First-principles data

Li<sub>3</sub>LaSb<sub>2</sub> (P-3m1, No. 164) by r2SCAN+rVV10 → net moment 0.00 μB per atom
Li<sub>3</sub>Sn<sub>3</sub>AsP<sub>2</sub> (P31m, No. 157) by r²SCAN → density 4.05 g/cm³, energy above competing phases 50 meV/atom, cohesive energy 3.05 eV/atom
zircon-type CeSiO<sub>4</sub> by TASK → calculated excess of the least direct gap over the band gap in TASK 0.04 eV
MgAuAl (F-43m, No. 216) by r²SCAN → width of the clear window above the lowest plasmon 0.00 eV, width of the hyperbolic range of photon energy 0.00 eV, chroma C* 17, lightness L* 94, redness a* -5, yellowness b* 16
YAsBr<sub>6</sub> (R3, No. 146) by HSE06+D3 → volume 30.8 Å³ per atom
TiOsS (F-43m) by r2SCAN with spin-orbit coupling → band gap by r2SCAN with spin-orbit coupling 0.00 eV
Zr3Hg (Pm-3n) by GGA-PBEsol → net moment 0.00 μB per atom
SrGa<sub>3</sub> (I4<sub>1</sub>/amd, No. 141) by r2SCAN+rVV10 → density 5.58 g/cm³, energy above competing phases 2 meV/atom, cohesive energy 3.29 eV/atom, states at Fermi level 0.26 per eV per atom
double perovskite LiBa<sub>2</sub>OsO<sub>6</sub> by r²SCAN → density 7.10 g/cm³, energy above competing phases -71 meV/atom, cohesive energy 5.34 eV/atom, states at Fermi level 0.37 per eV per atom
I-Cu<sub>2</sub>WSe<sub>4</sub> by r²SCAN → least direct gap in r2SCAN, from whose bands the model starts 1.65 eV
Li3Sc(BO3)2 (P-3) by r²SCAN (remark: without LO-TO splitting) → top optical phonon 1236 cm⁻¹
Li<sub>2</sub>NbSbO<sub>6</sub> (C2, No. 5) by r²SCAN → net moment 0.00 μB per atom
Ra<sub>2</sub>SrI<sub>6</sub> (I4/mmm, No. 139) by r2SCAN+rVV10 (remark: without LO-TO splitting) → top optical phonon 111 cm⁻¹
K<sub>8</sub>Hf<sub>4</sub>Te<sub>3</sub>F<sub>18</sub> (P6<sub>3</sub>/m, No. 176) by r²SCAN → volume 18.3 Å³ per atom
PbC<sub>4</sub>O<sub>4</sub> (C2/m, No. 12) by r²SCAN → calculated band gap 2.06 eV
K<sub>5</sub>Ti<sub>3</sub>O<sub>6</sub>F<sub>5</sub> (P2<sub>1</sub>, No. 4) by r2SCAN+rVV10 → static permittivity 13.8